Calculated properties

1. N2O adsorbed on Ru(0001) precovered with 9.8 O per nm², 1.02 nm² cell: rev-vdW-DF2 (remark: this method missed its lab check on clean surfaces) adsorption energy (negative if bound) -0.72 eV
2. SiHCl3 adsorbate on RuSi(110) in the CsCl structure, terminated by both Ru and Si, carrying 14.4 preadsorbed Si per nm², 0.97 nm² cell: optB88-vdW//rev-vdW-DF2 (remark: the same calculation in rev-vdW-DF2 missed its lab check on clean surfaces) adsorption energy (negative if bound) -0.52 eV
3. AlH(CH3)2 adsorbed at 2.5 acac nm⁻² precoverage on the Al-terminated RuAl(100) surface, 1.61 nm² cell, acac: acetylacetonate: RPBE//rev-vdW-DF2 (remark: the same calculation in rev-vdW-DF2 missed its lab check on clean surfaces) adsorption energy (negative if bound) -0.48 eV
4. O2 adsorbed on bare α-Al2O3(1-102), coverage 0.82 per nm², intact: r2SCAN+rVV10 (remark: not checked against measurements) adsorption energy (negative if bound) -0.31 eV